Simulation summary

formula	space group	case	theory	remark	enthalpy relative to the I4/mmm structure [meV/atom]
krypton(II) fluoride	P42/mnm, no. 136	4 GPa	r2SCAN+D3(BJ)	-	50.55
HgI	Pm-3m	at 0.5 GPa	HSE06+D3(BJ)	doubtful: it includes the strain energy of another functional's geometry	287.6
CeMg2Si2-type BaPd2As2	-	3 GPa	PET-OMat-S (machine-learned potential)	-	12.51